Computed values

## CoNPtSr2 (#123), neutral Sr-on-Pt antisite, 30-atom cell
DFT (r2SCAN) results
density of states within about 0.4 eV of the Fermi level: 0.403 states/eV per atom

## Hf3ZrC4 (Pm-3m), neutral C vacancy (next to 6 Hf), 64-atom cell
DFT (PBEsol) results
remark: doubtful: the k-mesh, or the interpolation on it, may be too coarse
density of states within about 0.4 eV of the Fermi level: 0.149 states/eV per atom

## NbPd2 (#71)
r2SCAN+SOC results
density of states within about 0.4 eV of the Fermi level: 0.604 states/eV per atom

## Al2Cu9Sr3 (#12), Zn-for-Cu substitution (4-fold site), 1 in 18
DFT (PBEsol) results
density of states within about 0.4 eV of the Fermi level: 0.452 states/eV per atom

## WPt2 (Immm), Zr substituting for W, 1 in 9
r2SCAN+SOC results
density of states within about 0.4 eV of the Fermi level: 0.480 states/eV per atom

## Hf2MoPt (#123)
DFT (r2SCAN) results
density of states within about 0.4 eV of the Fermi level: 0.621 states/eV per atom

## BiO2Y2 (#139)
HISS results
density of states within about 0.4 eV of the Fermi level: 0.102 states/eV per atom

## SiZnZr2 (#38)
hybrid DFT (HSE06) results
density of states within about 0.4 eV of the Fermi level: 0.473 states/eV per atom

## In6ScY (#123), Ge-for-In substitution (next to 8 In and 4 Y), 1 in 24
r2SCAN+rVV10 results
density of states within about 0.4 eV of the Fermi level: 0.394 states/eV per atom

## Pt6Pd2Cu (P-6m2), Ir substituting for Pt (next to 3 Pd and 9 Pt), 16.7% Ir
MN12-L results
density of states within about 0.4 eV of the Fermi level: 1.151 states/eV per atom

## Co5Te6 (#148)
WC results
density of states within about 0.4 eV of the Fermi level: 0.779 states/eV per atom

## ordered SrPd2In1.5Ga0.5 (#115), Ca-for-Sr substitution, 1 in 8
DFT (r2SCAN) results
density of states within about 0.4 eV of the Fermi level: 0.458 states/eV per atom

## Be12Ti (I4/mmm), Hf substituting for Ti, 1 in 4
DFT (PBEsol) results
density of states within about 0.4 eV of the Fermi level: 0.197 states/eV per atom

## W3MoSe4Te4 (Pm)
rev-vdW-DF2 results
density of states within about 0.4 eV of the Fermi level: 0.300 states/eV per atom

## Ag3Au4Bi (#51), Cd-for-Au substitution (site 1 of 2), 1 in 16
DFT (PBEsol) results
density of states within about 0.4 eV of the Fermi level: 0.280 states/eV per atom

## D03 AlFe3, Ti-for-Al substitution, 1 in 8
DFT (PBEsol) results
density of states within about 0.4 eV of the Fermi level: 1.003 states/eV per atom
spin polarisation near the Fermi level: -18.60 %
net spin moment of the cell: 45.34 μB
largest spin moment on one atom: 2.381 μB

## Mo2S3 (#11)
DFT (PBEsol) results
density of states within about 0.4 eV of the Fermi level: 0.410 states/eV per atom

## InNZr2 MAX phase
HISS results
density of states within about 0.4 eV of the Fermi level: 0.314 states/eV per atom

## AlAsIn5N5 (#1), Zn-for-In substitution (site 3 of 5), 1 in 10
DFT (r2SCAN) results
density of states within about 0.4 eV of the Fermi level: 0.048 states/eV per atom

## Pd3Se2 (Cmcm)
HISS results
density of states within about 0.4 eV of the Fermi level: 0.428 states/eV per atom

## Cu2HfP2 (#164), Sc-for-Hf substitution, 1 in 6
HSEsol results
density of states within about 0.4 eV of the Fermi level: 0.092 states/eV per atom

## La2P4Rh3Zn (#115)
r2SCAN+SOC results
density of states within about 0.4 eV of the Fermi level: 0.359 states/eV per atom

## γ′-AlPt3, Bi-for-Al substitution, 1 in 8
r2SCAN+SOC results
density of states within about 0.4 eV of the Fermi level: 0.502 states/eV per atom

## ThZn4 (#139), Mg-for-Zn substitution (4-fold site), 1 in 20
r2SCAN+SOC results
density of states within about 0.4 eV of the Fermi level: 0.507 states/eV per atom

## CrRh2Sb (#139)
DFT (r2SCAN) results
density of states within about 0.4 eV of the Fermi level: 0.513 states/eV per atom
largest spin moment on one atom: 3.490 μB

## SnY2Zn (#2), As-for-Sn substitution, 1 in 8
DFT (r2SCAN) results
density of states within about 0.4 eV of the Fermi level: 0.800 states/eV per atom

## CSc2 (#164), Co-for-Sc substitution, 1 in 18
hybrid DFT (HSE06) results
density of states within about 0.4 eV of the Fermi level: 0.416 states/eV per atom

## BiIn6Ni4Sb (#38)
hybrid DFT (HSE06) results
density of states within about 0.4 eV of the Fermi level: 0.362 states/eV per atom

## Zr10Si7 (P-31m), neutral C interstitial, 34-atom cell
DFT (PBEsol) results
density of states within about 0.4 eV of the Fermi level: 0.594 states/eV per atom

## Mg3Pd4In2 (P-3m1), neutral Pd-on-In antisite, 36-atom cell
DFT (PBEsol) results
density of states within about 0.4 eV of the Fermi level: 0.367 states/eV per atom

## FeO4V2 (#227), Au-for-Fe substitution, 1 in 4
DFT (LDA) results
density of states within about 0.4 eV of the Fermi level: 0.804 states/eV per atom
spin polarisation near the Fermi level: 70.43 %
net spin moment of the cell: 1.956 μB
largest spin moment on one atom: 3.309 μB

## B2 MnPd, Na-for-Pd substitution, 1 in 16
DFT (r2SCAN) results
density of states within about 0.4 eV of the Fermi level: 0.485 states/eV per atom
net spin moment of the cell: 0.000 μB